Calculated properties

crystal & system & method & remark & axial hyperfine parameter b of ⁹¹Zr (defined by A∥ = a + 2b) [MHz] \\
\hline
m-zirconium oxide & carbon–carbon complex (C_O–C_O), charge -1, spin 1/2, on the O site with 4 Zr at a mean 2.21 Å and the O site with 3 Zr at a mean 2.09 Å, about C1 symmetry, nucleus: Zr with 6 O at 2.11 to 2.21 Å and 1 C at 2.41 Å, 2.95 Å from the atom with the most spin & r²SCAN on HSE06 geometries & hardly checked against measurements for such a metal; this charge is never the stable one; the orbital term is left out, and may be large; the isotropic part lacks core polarization; in a test radical the isotropic part was over 25% off the all-electron value & -5.90 \\